Q: What does WC give for hexagonal ZrPo (space group P63/mmc)?
A: The lowest optical phonon at the zone centre (negative if imaginary) is 75.37 cm⁻¹.

Task: estimate the PBEsol result for orthorhombic Ba-Cu-Au-Zn compound Ba8Cu3Au3Zn2 (space group Fmm2) (Fmm2 ordered phase, 100% dissimilar pairs).
Answer: volume 32 Å³ per atom

Task: estimate the rev-vdW-DF2 result for WSn2S3Te2Se (space group Cm).
Answer: formation energy -0.3 eV per atom

Task: estimate the HSE06 result for Ti4C3O (space group Cmmm).
Answer: density of states within about 0.2 eV of the Fermi level 0.230 states/eV per atom

Q: What does rev-vdW-DF2 give for trigonal Ga2TeS (space group P-3m1) (+1.6% strain applied along the [1-100] axis)?
A: The energy relative to the unstrained cell is 1.220 meV/atom and the uniaxial stress, positive in tension is 1.101 GPa.

Task: estimate the PBEsol result for tetragonal Co-Ag-Ni compound Co2Ag2Ni (space group I4mm).
Answer: net magnetic moment 0.8 μB per atom

Q: What does PET-OMat-S (machine-learned potential) give for Zn7S2Se2Te3 (space group C2/m) (remark: without LO-TO splitting)?
A: The highest zone-center phonon frequency is 229 cm⁻¹.

Task: estimate the HSE06+D3(BJ) result for monoclinic hafnium titanium telluride (Hf2TiTe6) (space group C2/m) (-1% (100) biaxial strain).
Answer: calculated band gap 0.0 eV